First-principles data

Q: What does optB88-vdW//r2SCAN+rVV10 give for the reaction MoCl5 → MoCl4* + Cl* at a full inhibitor layer of FC6H4NH2 (bound by FC6H4NH2 → C6H5NF* + ½ H2; 2.6 per nm²) on bare Mo(110) (1.54 nm² cell) (remark: not checked against measurements; from a constrained structure, not a true saddle; the inhibitors move aside, over an unknown barrier)?
A: The transition-state energy relative to the separated reactants is -2.25 eV.

Task: estimate the transition-state theory on r2SCAN+rVV10 result for the reaction [C6H6N]* + Si2Cl6 → Cl* + [C6H6N]Si(SiCl3)Cl2 at a full inhibitor layer of aniline (bound by aniline → C6H6N* + ½ H2; 5.4 per nm²) on Cu(111) (clean surface) (cell footprint 1.48 nm², gas pressure set to 10 Pa) (remark: not checked against measurements; a surface atom is drawn up, over an unknown barrier; with estimated vibrations).
Answer: Arrhenius-form activation energy for release of the gaseous product from the surface at 400 °C 0.85 eV, log10 of the product desorption prefactor in s⁻¹ (400 °C) 18.1 and base-10 logarithm of the product desorption rate constant in s⁻¹ at 400 °C 11.7

Q: What does transition-state theory on rev-vdW-DF2//r2SCAN+rVV10 give for MoCl5 adsorbed on Co(0001) with 1 ML of H in fcc hollow sites (cell footprint 0.84 nm², gas pressure set to 10 Pa) (remark: not checked against measurements; a structure isn't fully relaxed; another reaction may be faster; the adsorbed molecule has a nearly broken bond)?
A: The log₁₀ of the equilibrium fractional surface coverage of the undissociated molecule at 250 °C, reactions excluded is -10.3.

Task: estimate the r2SCAN+rVV10 result for the reaction [C3H2N2]H* + HfCl4 → [C3H2N2]HfCl3* + HCl at a full inhibitor layer of imidazole (bound by imidazole → C3H3N2* + ½ H2; 6.1 per nm²) on W(110) (clean surface) (1.48 nm² surface unit cell).
Answer: net Bader charge of the reacting N atom at the TS -1.24 e, net Bader charge of the reacting H atom at the TS 0.36 e, net Bader charge of the reacting Hf atom at the TS 2.35 e and net Bader charge of the reacting Cl atom at the TS -0.38 e

Q: What does optB88-vdW//r2SCAN+rVV10 give for the reaction HfCl4 → HfCl3* + Cl* at a full inhibitor layer of butyl(dimethylamino)dimethylsilane (bound by SiMe2(nBu)(NMe2) + H* → SiC6H15* + C2H7N; 2.5 per nm²), less one molecule per cell, on a-HfO$_{2}$ with a surface OH coverage of 6.7 per nm² (1.19 nm² surface unit cell) (remark: not checked against measurements; one patch of a glass that a learned potential made)?
A: The final-state energy with products adsorbed, relative to reactants at infinite separation is -1.12 eV.

Q: What does optB88-vdW//r2SCAN+rVV10 give for the reaction SiMe2(C2H4CF3)(NMe2) → C7H15F3NSi* + H* (by C-H scission, on the surface's metal atoms; SiMe2(C2H4CF3)(NMe2) = (dimethylamino)dimethyl(3,3,3-trifluoropropyl)silane) on bare TiN(100) (1.16 nm² cell) (remark: not checked against measurements)?
A: The final-state energy with products adsorbed, relative to reactants at infinite separation is -1.07 eV.

Task: estimate the r2SCAN+rVV10 result for bis(ethylbenzene)molybdenum adsorbed on Cl-capped silicon (100)-(2×1) surface, one Cl on each atom of the dimers (1.18 nm² surface unit cell) (remark: an electron probably moves on adsorption).
Answer: d(H_ads–Cl_surf), shortest 2.81 Å

Q: What does transition-state theory on r2SCAN+rVV10 give for the reaction [C4H10O2Si]H* + Ru(EtCp)2 → [C4H10O2Si]Ru(EtCp)* + EtCpH (Ru(EtCp)2 = bis(ethylcyclopentadienyl)ruthenium) at a full inhibitor layer of butyltrihydroxysilane (bound by Si(nBu)(OH)3 + H* → SiC4H11O2* + H2O; 2.8 per nm²), less one molecule per cell, on a-SiO$_{2}$ with a surface OH coverage of 4.1 per nm² (cell footprint 1.45 nm², gas pressure set to 10 Pa) (remark: not checked against measurements; an unconfirmed saddle; one patch of a glass that a learned potential made; the slab has a lower form; with estimated vibrations)?
A: The Arrhenius activation energy at 250 °C, relative to the adsorbed state is 2.07 eV, the log10 of the rate constant of the reverse reaction in s⁻¹ at 250 °C is 4.0 and the log10 of the reaction probability per impingement at T = 250 °C is -18.2.

Task: estimate the transition-state theory on rev-vdW-DF2//r2SCAN+rVV10 result for the reaction [C8H17O3P]H* + MoO2Cl2 → [C8H17O3P]MoO2Cl* + HCl at a full inhibitor layer of octylphosphonic acid (bound by OctPO3H2 → OctPO3H2*; 4.5 per nm²) on a-Al$_{2}$O$_{3}$ with a surface OH coverage of 7.2 per nm² (cell footprint 1.11 nm², gas pressure set to 10 Pa) (remark: not checked against measurements; from a constrained structure, not a true saddle; one patch of a glass that a learned potential made; the constraint may raise the top; the products lie above the transition state; the reference layer relaxed to a lower form; the slab has a lower form; with estimated vibrations).
Answer: Arrhenius activation energy at 400 °C, relative to the adsorbed state 1.56 eV, log10 of the surface reaction rate constant relative to the adsorbed state, k in s⁻¹, T = 400 °C 0.7 and log10 of the reaction probability per impingement at T = 400 °C -14.3

Q: What does transition-state theory on optB88-vdW//r2SCAN+rVV10 give for HfCl4 adsorbed on a full inhibitor layer of CF3C2H4SH (bound by CF3C2H4SH → C3H4SF3* + ½ H2; 5.7 per nm²), less one molecule per cell, on bare Ru(0001) (1.57 nm² cell, gas at 10 Pa) (remark: not checked against measurements; the reference layer relaxed to a lower form; with estimated vibrations)?
A: The log₁₀ of the equilibrium fractional surface coverage of the undissociated molecule at 250 °C, reactions excluded is -8.7.

Task: estimate the transition-state theory on HSE06-D3(BJ)//r2SCAN+rVV10 result for the reaction O-H* + Ru(tmm)(CO)3 → O-Ru(CO)3(tmm·H)* (Ru(tmm)(CO)3 = tricarbonyl(trimethylenemethane)ruthenium) at a full inhibitor layer of (dimethylamino)trimethylsilane (bound by SiMe3(NMe2) + H* → SiC3H9* + C2H7N; 2.3 per nm²), less one molecule per cell, on hydroxylated rutile SnO$_{2}$ (110) slab with 4.7 terminal OH/nm² and 4.7 bridging OH/nm² (cell footprint 1.29 nm², gas pressure set to 10 Pa) (remark: not checked against measurements; sensitive to the slab's thickness; the product can fall back, so it assumes a further step that takes 1 s; with estimated vibrations).
Answer: log10(net TOF / s⁻¹) at 150 °C, without competing reactions -8.9, log10(net TOF / s⁻¹) at 250 °C, without competing reactions -9.4 and log10(net TOF / s⁻¹) at 350 °C, without competing reactions -10.1

Task: estimate the transition-state theory on r2SCAN+rVV10 result for the reaction O-[C6H11]* + MoO2Cl2 → O-MoOCl2(O[C6H11])* at a full inhibitor layer of 3-hexyne (bound by hexyne + H* → C6H11*; 2.8 per nm²) on native oxide of Co metal (wurtzite CoO(0001) model, 5.7 bridging OH groups per nm²) (cell footprint 1.40 nm², gas pressure set to 10 Pa) (remark: not checked against measurements; an unconfirmed saddle; its electronic state is in doubt; the product can fall back, so it assumes a further step that takes 1 s; with estimated vibrations).
Answer: log10(net TOF / s⁻¹) at 250 °C, without competing reactions -9.5, log10(net TOF / s⁻¹) at 400 °C, without competing reactions -10.3 and log10(net TOF / s⁻¹) at 550 °C, without competing reactions -10.8

Q: What does optB88-vdW//r2SCAN+rVV10 give for the reaction O-[C3H9Si]* + MoCl5 → O-MoCl4* + [C3H9Si]Cl at a full inhibitor layer of (dimethylamino)trimethylsilane (bound by SiMe3(NMe2) + H* → SiC3H9* + C2H7N; 3.3 per nm²), less one molecule per cell, on Si$_{0.5}$Ge$_{0.5}$(100) surface in which each Si–Ge dimer has OH on Si and H on Ge, with the OH alternating between the two sides of the row (1.22 nm² surface unit cell) (remark: not checked against measurements; one random arrangement of the alloy)?
A: The final-state energy with products adsorbed, relative to reactants at infinite separation is 0.08 eV and the reaction energy including product desorption, relative to the separated reactants is -0.47 eV.

Q: What does transition-state theory on ωB97M-V//r2SCAN+rVV10 give for the reaction [C6H12BO2]* + Ru(tmm)(CO)3 → [C6H12BO2]Ru(tmm)(CO)2* + CO (Ru(tmm)(CO)3 = tricarbonyl(trimethylenemethane)ruthenium) at a full inhibitor layer of pinacolborane (bound by HBpin + H* → BC6H12O2* + H2; 1.7 per nm²) on NH$_{2}$/NH-terminated amorphous Si$_{3}$N$_{4}$ (4.3 NH$_{2}$/nm², 4.3 NH/nm²) (cell footprint 1.16 nm², gas pressure set to 10 Pa) (remark: not checked against measurements; its edge-sharing tetrahedra may be unusually reactive; one patch of a glass that a learned potential made; the slab has a lower form; with estimated vibrations)?
A: The Arrhenius activation energy at 250 °C, relative to the adsorbed state is 1.85 eV, the log10 of the surface reaction rate constant relative to the adsorbed state, k in s⁻¹, T = 250 °C is -4.3, the log10 of the rate constant of the reverse reaction in s⁻¹ at 250 °C is 8.6 and the log10 of the reaction probability per impingement at T = 250 °C is -16.8.

Q: What does r2SCAN+rVV10 give for the reaction Ru(dmbd)(CO)2* + H2 → RuH(CO)2(dmbd·H)* on hydroxylated monoclinic ZrO2(-111), with 4.5 bridging OH per nm², carrying the product of Ru(dmbd)(CO)3 → Ru(dmbd)(CO)2* + CO (1.33 nm² surface unit cell) (remark: not checked against measurements; an unconfirmed saddle)?
A: The activation barrier relative to the adsorbed state is 1.36 eV and the transition-state energy relative to the separated reactants is 1.16 eV.

Q: What does transition-state theory on rev-vdW-DF2//r2SCAN+rVV10 give for the reaction Ru(acac)2(CO)2 → Ru(acac)2(CO)* + CO* (Ru(acac)2(CO)2 = bis(acetylacetonato)dicarbonylruthenium) on Pt(111) (clean surface) (cell footprint 1.67 nm², gas pressure set to 10 Pa) (remark: this method missed its lab check on sticking probabilities; its electronic state is in doubt; the adsorbed molecule has a nearly broken bond; the product can fall back, so it assumes a further step that takes 1 s; with estimated vibrations)?
A: The log10(net TOF / s⁻¹) at 150 °C, without competing reactions is 2.4, the log10(net TOF / s⁻¹) at 250 °C, without competing reactions is 3.7, the log10(net TOF / s⁻¹) at 350 °C, without competing reactions is 3.2 and the log10(net TOF / s⁻¹) at 450 °C, without competing reactions is 1.7.

Task: estimate the optB88-vdW//r2SCAN+rVV10 result for the reaction O-H* + Hf(NMe2)4 → O-Hf(NMe2)3* + HNMe2 (Hf(NMe2)4 = tetrakis(dimethylamido)hafnium) at a full inhibitor layer of pyridine (bound by pyridine → C5H4N* + H*; 2.0 per nm²) on amorphous MoO$_{3}$ surface bearing 4.1 OH groups per square nanometer, a model of the native oxide on Mo metal (1.46 nm² surface unit cell) (remark: not checked against measurements; its electronic state is in doubt; one patch of a glass that a learned potential made).
Answer: reaction energy including product desorption, relative to the separated reactants -1.76 eV

Q: What does r2SCAN+rVV10 give for the reaction MoCl5 → MoCl4* + Cl* at a full inhibitor layer of (dimethylamino)trimethylsilane (bound by SiMe3(NMe2) → SiC5H14N* + ½ H2; 2.0 per nm²), less one molecule per cell, on bare Rh(111) (0.99 nm² cell) (remark: r2SCAN+rVV10's magnetism here may be an artefact)?
A: The Mo–Cl distance between the reacting atoms in the transition state is 2.96 Å, the Mo–Rh distance between the reacting atoms in the transition state is 2.82 Å and the Cl–Rh distance between the reacting atoms in the transition state is 2.43 Å.

Q: What does r2SCAN+rVV10 give for the reaction aniline → NHPh* + H* (by N-H scission, on the surface's metal atoms) on distorted cubic TaN(100), bare (1.54 nm² surface unit cell) (remark: a structure isn't fully relaxed; the ideal slab's distortion is peculiar to this cell)?
A: The net Bader charge of the reacting Ta atom at the TS is 2.00 e, the net Bader charge of the reacting N atom at the TS is -1.17 e and the net Bader charge of the reacting H atom at the TS is -0.03 e.

Q: What does rev-vdW-DF2//r2SCAN+rVV10 give for the reaction O-H* + MoO2Cl2 → O-MoO2Cl* + HCl at a full inhibitor layer of butylphosphonic acid (bound by BuPO3H2 + OH* → PC4H10O3* + H2O; 1.4 per nm²) on amorphous WO$_{3}$ with 4.1 × 10¹⁴ OH/cm² (model of W native oxide) (1.46 nm² surface unit cell) (remark: not checked against measurements; one patch of a glass that a learned potential made)?
A: The final-state energy with products adsorbed, relative to reactants at infinite separation is -0.27 eV and the reaction energy including product desorption, relative to the separated reactants is 0.14 eV.